DFT results

[r²SCAN] low-density a-InGaZnO4 model with ρ = 4.75 g·cm⁻³, O atom (neighbours Zn at 1.85 Å (which has 3 O), Ga at 1.90 Å (4 O), In at 2.12 Å (3 O); 2.68 Å from the defect) at an O vacancy (charge 0; the missing O was bonded to 2 In and 1 Zn; nearest metals In at 2.1 Å, In at 2.2 Å, Zn at 2.5 Å, Zn at 2.8 Å and Zn at 3.6 Å) (remark: not checked against measurements; a learned potential made the glass; with the core hole its sign may differ): ΔEB(O 1s, initial state) with respect to the pristine-film O average = 0.42 eV, O 1s binding energy shift in the initial-state approximation, relative to the same atom without the defect = 0.70 eV